Simulation summary

- In2PSb (Pm), neutral Sb vacancy (site 2 of 3), 24-atom cell: MS0 calculated HOMO-LUMO gap 0.000 eV
- NaAgGaBO4 (I-4, No. 82): r²SCAN E_f -1.9 eV per atom